When Si(NCO)4 adsorbed on a full inhibitor layer of aniline (bound by aniline → C6H6N* + ½ H2; 2.6 per nm²) on bare Mo(110) (1.54 nm² cell) is calculated with r²SCAN+rVV10, the closest approach of the molecule's O to any inhibitor H atom is 2.30 Å, the z-position of the precursor Si relative to the top heavy atom of the undisturbed layer is 3.8 Å and the Bader net charge of the adsorbate is -0.04 e.
When the reaction Ru(tmm)(CO)3 → C7H5O3Ru* + H* (by C-H scission; Ru(tmm)(CO)3 = tricarbonyl(trimethylenemethane)ruthenium) at a full inhibitor layer of diethyl disulfide (bound by Et2S2 → 2 C2H5S*; 2.5 per nm²) on clean ruthenium (0001) surface (A = 1.57 nm² per cell) is calculated with optB88-vdW//r²SCAN+rVV10 (remark: not checked against measurements; the inhibitors move aside, over an unknown barrier), the energy of the adsorbed products relative to the separated reactants is 0.06 eV.
We ran r²SCAN+rVV10 on the reaction O-H* + Ni(dmap)2 → O-Ni(dmap)* + Hdmap (Ni(dmap)2 = bis(1-dimethylamino-2-propoxo)nickel) on amorphous SiO2 with 4.1 OH per nm² (1.45 nm² cell) (remark: a structure isn't fully relaxed; an unconfirmed saddle; its electronic state is in doubt; one patch of a glass that a learned potential made; the slab has a lower form) and found that its H–O separation at the saddle point for the bond that forms is 1.40 Å, its Ni–O separation at the saddle point for the bond that forms is 2.52 Å, its dTS(O–H) of the bond cleaved in the reaction is 1.06 Å, its dTS(Ni–O) of the bond cleaved in the reaction is 1.96 Å, its dTS(Ni–N) of the bond cleaved in the reaction is 2.10 Å and its lower bound on the imaginary frequency of the transition state is 156 cm^-1.
When the reaction [C8H17S]* + Hf(NMe2)4 → NMe2* + [C8H17S]Hf(NMe2)3 (Hf(NMe2)4 = tetrakis(dimethylamido)hafnium) at a full inhibitor layer of 1-octanethiol (bound by OctSH → C8H17S* + ½ H2; 6.1 per nm²) on clean tungsten (110) surface (10 Pa gas pressure, 1.48 nm² cell) is calculated with transition-state theory on r²SCAN+rVV10 (remark: not checked against measurements; an inhibitor lifts off the surface, over an unknown barrier; from a constrained structure, not a true saddle; the final products' energy is unknown; with estimated vibrations), the log10 of the net turnover frequency in s⁻¹ at 150 °C, neglecting competing reactions is -124.1, the log10 of the net turnover frequency in s⁻¹ at 250 °C, neglecting competing reactions is -101.7 and the log10 of the net turnover frequency in s⁻¹ at 350 °C, neglecting competing reactions is -86.4.
We ran transition-state theory on r²SCAN+rVV10 on the reaction Mo(NMe2)4 → Mo(NMe2)3* + NMe2* (Mo(NMe2)4 = tetrakis(dimethylamido)molybdenum) on non-crystalline HfO2 with 6.7 surface OH groups per square nanometer (10 Pa gas pressure, 1.19 nm² cell) (remark: this method missed its lab check on sticking probabilities; a lower path may exist; a spin crossing wasn't calculated; a structure isn't fully relaxed; crowded by its periodic images; one patch of a glass that a learned potential made; other bonds change too; the path was followed in a higher electronic state; the product can fall back, so it assumes a further step that takes 1 s; with estimated vibrations) and found that its log10 of the net turnover frequency in s⁻¹ at 150 °C, neglecting competing reactions is -16.0, its log10 of the net turnover frequency in s⁻¹ at 250 °C, neglecting competing reactions is -16.6, its log10 of the net turnover frequency in s⁻¹ at 350 °C, neglecting competing reactions is -17.0 and its log10 of the net turnover frequency in s⁻¹ at 450 °C, neglecting competing reactions is -17.3.
We ran rev-vdW-DF2//r²SCAN+rVV10 on the reaction Hf(NMe2)4 → Hf(NMe2)3* + NMe2* (Hf(NMe2)4 = tetrakis(dimethylamido)hafnium) at a full inhibitor layer of aniline (bound by aniline → C6H6N* + ½ H2; 3.9 per nm²), less one molecule per cell, on bare cubic TaN(100), distorted (A = 1.54 nm² per cell) (remark: not checked against measurements; a structure isn't fully relaxed; from a constrained structure, not a true saddle; its electronic state is in doubt; the ideal slab's distortion is peculiar to this cell; the true top may be higher) and found that its apparent activation energy relative to the separated reactants is 2.50 eV, its activation energy from the adsorbed state is 3.33 eV and its inhibitor-induced shift in transition-state energy (inhibited minus uninhibited surface, each at its best site) is 4.99 eV.
We ran transition-state theory on rev-vdW-DF2//r²SCAN+rVV10 on tetrakis(dimethylamido)hafnium adsorbed on a full inhibitor layer of pyridine (bound by pyridine → pyridine*; 1.9 per nm²), less one molecule per cell, on disordered RuO2 adlayer on Ru(0001) with surface OH coverage of 3.8 per nm² (model of native RuOx on Ru) (10 Pa gas pressure, 1.57 nm² cell) (remark: not checked against measurements; its electronic state is in doubt; one patch of a glass that a learned potential made; with estimated vibrations) and found that its log10 θeq of the intact molecule at 250 °C, neglecting reactions is -2.9.
We ran transition-state theory on optB88-vdW//r²SCAN+rVV10 on the reaction N-H* + HfCp(NMe2)3 → N-Hf(C5H5)(NMe2)2* + HNMe2 (HfCp(NMe2)3 = (cyclopentadienyl)tris(dimethylamido)hafnium) at a full inhibitor layer of octylphosphonic acid (bound by OctPO3H2 + NH2* → PC8H18O3* + NH3; 4.3 per nm²) on a-Si3N4 surface bearing 4.3 NH2 groups and 4.3 NH groups per nm² (10 Pa gas pressure, 1.16 nm² cell) (remark: not checked against measurements; from a constrained structure, not a true saddle; its edge-sharing tetrahedra may be unusually reactive; one patch of a glass that a learned potential made; other bonds change too; the slab has a lower form; with estimated vibrations) and found that its log k (base 10, k in s⁻¹) for the surface reaction from the adsorbed state at 250 °C is -131.5.